Calculated properties

crystal  system  method  remark  mean absolute ¹¹⁵In NQCC (C_Q) over all In nuclei [MHz]  average absolute nuclear quadrupole coupling constant (C_Q) of ¹¹⁵In for the 12 sites with 5-fold oxygen coordination [MHz]  average absolute nuclear quadrupole coupling constant (C_Q) of ¹¹⁵In for the 10 sites with 6-fold oxygen coordination [MHz]
amorphous In-Ga-Zn-O (In:Ga:Zn = 2:3:1)  24 In atoms, defect-free, quenched sample 7  r²SCAN  such values missed their lab check, which had only other elements; a learned potential made the glass  192  210  179